At the r²SCAN+rVV10//rev-vdW-DF2 level, the NiSi(010) surface step CH₃CH(ad) → CH₃C(ad) + H(ad) (Ni/Si-terminated, cell edges b < a < c) (remark: not checked against measurements) shows a ΔE_rxn (species adsorbed separately) of 0.16 eV.
At the ωB97M-V//r²SCAN+rVV10 level, the reaction CH3* + H* → CH4(g) (recombinative desorption) at two top atoms that face each other across a trough (Ga-CH3 and As-H) on otherwise clean GaAs(110) (1.35 nm² cell) (remark: not checked against measurements) shows an energy of reaction to the separated products of -0.56 eV, a reaction energy with products still adsorbed of -0.78 eV and an E_des of the gaseous product of 0.22 eV.
According to RPBE//r²SCAN+rVV10, the etch step *RuO2F + *F → RuO2F2(g) (the Ru is an adatom, and takes F from the terrace) on (101̄0) surface of ruthenium carrying 1.1 F per nm² on the terrace (0.92 nm² cell) (remark: not checked against measurements; its electronic state is in doubt; r2SCAN+rVV10's magnetism here may be an artefact; the initial surface has a lower form) has a net reaction energy after product desorption of 5.09 eV, a ΔE_rxn (to adsorbed products) of 1.36 eV and a ΔE_reaction (product adsorbed, most stable form found) of 0.41 eV.
According to r²SCAN+rVV10, the reaction Si2H6(g) → SiH3* + SiH3* (dissociative adsorption; SiH3 goes to the Ga atom and SiH3 to the P atom) at the two atoms of one dimer (bare Ga and bare P) on clean GaP(001)-2×4 with mixed dimers (2.36 nm² cell) (remark: not checked against measurements; the path's product lies well above the lowest) has a product energy relative to the isolated reactants of 0.05 eV.
According to r²SCAN+rVV10, the reaction O-H* + O-In(OH)2* → (O)2In(OH)* + H2O (condensation; following O-H* + InMe3 → O-InMe2* + CH4 and then O-InMe2* + H2O → O-InMe(OH)* + CH4 and then O-InMe(OH)* + H2O → O-In(OH)2* + CH4; the grafted In is bonded to one O and one OH of the surface) on hydroxylated bixbyite In2O3(111), with 3.4 bridging OH per nm² (1.78 nm² cell) (remark: not checked against measurements) has a reaction energy to the separated products at the best site found of 1.39 eV.
According to optB88-vdW//rev-vdW-DF2, the fragmentation of surface-bound AlH(CH₃)₂ into AlH(CH₃) and CH₃ adsorbates on Al-terminated RuAl(100) after preadsorption of 5.6 × 10¹⁴ Cl atoms/cm² (1.07 nm² cell) (remark: this method puts whole depositions too far uphill; the search may have missed a lower arrangement of the layer) has a ΔE_rxn (species adsorbed separately) of 0.01 eV.
According to r²SCAN+rVV10//rev-vdW-DF2, CH₃OH(ad) → CH₂OH(ad) + H(ad) on Cp/Ir(211) (Cp precoverage 1.6 × 10¹⁴ cm⁻²) (1.82 nm² cell) (remark: not checked against measurements) has a ΔE_rxn (species adsorbed separately) of -0.87 eV.
According to HSE06-D3(BJ)//r²SCAN+rVV10, the etch step (*Ge)SiBr3 → *GeBr + SiBr2(g) (SiBr2 leaving) on hydrogen-terminated germanium (111) with one Ge-H bond per top-layer atom (1.25 nm² cell) (remark: not checked against measurements) has a ΔE_rxn to the adsorbed (pre-desorption) products of 1.52 eV.
According to optB88-vdW//rev-vdW-DF2, the reaction between surface-bound Al(CH₃) and H that leaves Al and CH₄ adsorbed on a NiAl(100) surface terminated by aluminum (remark: this method puts whole depositions too far uphill) has a ΔE_rxn (species adsorbed separately) of 0.50 eV.
According to RPBE//rev-vdW-DF2, the reaction CH3NC(CH2)NCH3* → CH3NCNCH3* + CH2* on Si-terminated CoSi2(111) precovered with 5.4 Cl per nm² (1.12 nm² cell) (remark: not checked against measurements; the surface itself rearranges; the layer rearranges into a lower form than its reference; the layer has a lower arrangement that the search missed) has a ΔE_rxn (species adsorbed separately) of -0.31 eV.
According to RPBE//rev-vdW-DF2, CH₂NH* → CH₂N* + H*, Al/Cu-terminated η2-CuAl(001), axes b < c < a (remark: not checked against measurements) has a ΔE_rxn (species adsorbed separately) of 0.44 eV.
At the r²SCAN on r²SCAN+rVV10 geometries level, the reaction Al-O + HCl → Al-Cl + H-O of one molecule with one Al-O bond in Zr₂Al₂O₇ in non-crystalline form (mean over 3 typical bonds) (remark: the same calculation in r2SCAN+rVV10 missed its lab check on reaction energies; a learned potential made the glass; the search is unsure in glasses with a metal; many such bonds gave no path; at some sites the attacked bond doesn't fully break; at some sites it includes a lasting rearrangement of the glass) shows a reaction energy relative to the gas-phase molecule and the pristine glass (negative = exothermic) of 2.15 eV.
According to RPBE//rev-vdW-DF2, the reaction CH3NH2* → CH3NH* + H* on Si-terminated Mo5Si3(110) (remark: not checked against measurements) has a ΔE_rxn (species adsorbed separately) of -0.76 eV.
At the r²SCAN+rVV10//rev-vdW-DF2 level, CH₃CH₂I(ad) → C₂H₅(ad) + I(ad) on Cp/Mo(110) (Cp precoverage 2.3 × 10¹⁴ cm⁻²) (1.75 nm² cell) (remark: not checked against measurements) shows a ΔE_rxn (species adsorbed separately) of -2.38 eV.
According to RPBE//rev-vdW-DF2, the reaction Al(acac)I2* → Al(acac)I* + I* on Al-terminated Ni2Al3(10-11) (acac: acetylacetonate) (remark: this method puts whole depositions too far uphill) has a ΔE_rxn (species adsorbed separately) of -0.68 eV.
According to RPBE//rev-vdW-DF2, the reaction CH2CCH* → CHCCH* + H* on Mo/Si-terminated tetragonal MoSi2(110) (remark: not checked against measurements) has a ΔE_rxn (species adsorbed separately) of 0.36 eV.
At the HSE06-D3(BJ)//r²SCAN+rVV10 level, the reaction O-H* + SiH2Cl2 → O-SiH2Cl* + HCl (first ligand exchange) on β-Ga₂O₃(010) slab hydroxylated with 5.8 terminal and 5.8 bridging OH per nm² (1.37 nm² cell) (remark: not checked against measurements) shows a net energy change from isolated reactants to isolated products at the most favorable site examined of -0.55 eV.
At the rev-vdW-DF2 level, the reaction of adsorbed AlH(CH₃)₂ with adsorbed CuI to form adsorbed AlH(CH₃)₂I and an adsorbed copper atom on Al/Cu-terminated θ-CuAl₂(101) (remark: this method puts whole depositions too far uphill; a bond is so stretched that an adsorbate may be little more than its pieces) shows a ΔE_rxn (species adsorbed separately) of -0.08 eV.
According to rev-vdW-DF2, the reaction Hf(NH3)(Cp)* → Hf(NH2)(Cp)* + H* on Hf/N-terminated HfN(100) (remark: this method puts whole depositions too far uphill) has a ΔE_rxn (species adsorbed separately) of -1.89 eV.
At the optB88-vdW//rev-vdW-DF2 level, the reaction Rh(acac)(cod)* → Rh(cyclo[CCH2CH2CHCHCH2CH2CH])(acac)* + H* on Rh(100) (acac: acetylacetonate, cod: 1,5-cyclooctadiene) (remark: this method puts whole depositions too far uphill) shows a ΔE_rxn (species adsorbed separately) of -0.56 eV.
According to r²SCAN+rVV10, the reaction Si-CH3 + HBr → Si-Br + CH4 of one molecule with one Si-CH3 bond in porous OSG (SiCOH) with CH3/Si = 2/3 (Si₂₇C₁₈O₄₅H₅₄ cell) (at one 1.84 Å bond picked for a low transition state, with the attacked Si bonded to 3 O and 1 C, and the leaving C to 3 H and 1 Si at angles of 111°, 111° and 112° to the bond) (remark: this method missed its lab check on reaction energies; the glass is a bond-switching model) has an overall reaction energy from the separated molecule and glass to the reacted glass and gaseous by-product (negative if exothermic) of -1.04 eV.
According to r²SCAN+rVV10, the reaction Si-O + CH3OH → Si-OCH3 + H-O of one molecule with one Si-O bond in a-SiOC (9 at.% C, H-free, Si₄₂C₁₀O₆₄ supercell) (at one 1.67 Å bond picked for a low transition state, with the attacked Si bonded to 4 O, and the leaving O to 2 Si at an angle of 158° to the bond) (remark: this method missed its lab check on reaction energies; the glass is a bond-switching model) has a reaction energy relative to the gas-phase molecule and the pristine glass (negative = exothermic) of -1.32 eV.
At the optB88-vdW//rev-vdW-DF2 level, the reaction ZrI4* + AlCl2* → AlCl2I* + ZrI3* on Al-terminated D023-ZrAl3(110) (remark: this method puts whole depositions too far uphill) shows a ΔE_rxn (species adsorbed separately) of 0.19 eV.
According to rev-vdW-DF2//r²SCAN+rVV10, the etch step (*N)2(*NH)Si(OH) + H2O(g) + H2O(g) → (*N)2Si(OH)2···*NH2 + H2O(g) (H2O adding across the Si-N back bond (to *NH), with a second H2O as the proton's relay) on a-Si₃N₄ surface model with 4.3 NH₂ sites and 4.3 NH sites per nm² (at the Si that starts bonded to O at 1.64, N at 1.71, N at 1.79 and N at 1.86 Å, 1.16 nm² cell) (remark: not checked against measurements; its edge-sharing tetrahedra may be unusually reactive; one patch of a glass that a learned potential made; one site of one small amorphous model; other bonds change too; the surface is metastable, as it has a lower form) has a net energy change from isolated reactants to isolated products of -2.34 eV, a ΔE (separated reactants → adsorbed products) of -3.00 eV and a desorption energy of the gas-phase product of 0.66 eV.